DFT results

crystal & space group & case & theory & remark & result \\
\hline
MgZnY4O8 & F-43m, #216 & - & optPBE-vdW & - & volume 14.6 Å³ per atom \\
Ni6SnSb & P-6m2 & - & PBEsol+DMFT & - & largest lasting moment of a d shell in the paramagnet 0.088 μB; largest instantaneous moment of a d shell 0.981 μB; mass enhancement of the quasiparticles 1.501 \\
In5P2AsBi2 & R3m, #160 & using the In5P2AsSb2 cell parameters & MACE-MPA-0 (machine-learned potential) & - & lowest optical phonon at the zone centre (negative if imaginary) 15.79 cm⁻¹ \\
Sc2GeO4 & R-3m, #166 & - & optB86b-vdW & doubtful: it includes the strain energy of another functional's geometry & formation energy -2.23 eV per atom \\
NiCrF6 & R-3, #148 & - & GGA-PBEsol & not the ground state & density 4.062 g/cm³; mean distance to the nearest neighbour 1.852 Å; lattice constant c 13.12 Å; mean distance from the Ni site to its 6 nearest neighbours 1.952 Å \\
NbTiMo4 & Cmm2, #35 & - & GGA-PBEsol & - & lowest optical phonon at the zone centre (negative if imaginary) 69.28 cm⁻¹; electron-phonon coupling constant λ 0.619; electrons' mean free path at 300 K 6.728 nm \\
LaCu2Ga3 & P6/mmm, #191 & - & GGA-PBEsol & - & lowest optical phonon at the zone centre (negative if imaginary) 78.93 cm⁻¹; resistivity from phonons at 300 K (in the basal plane) 16.71 μΩ cm; resistivity from phonons at 300 K (along c) 15.61 μΩ cm; electron-phonon coupling constant λ 0.354; electrons' mean free path at 300 K 9.487 nm \\
NbMoS2Se2 & P-6m2 & - & GFN1-xTB (tight binding) & doubtful: it relaxed to a cell whose proportions differ from the given one's by over 8% & density of states within about 0.2 eV of the Fermi level 0.860 states/eV per atom \\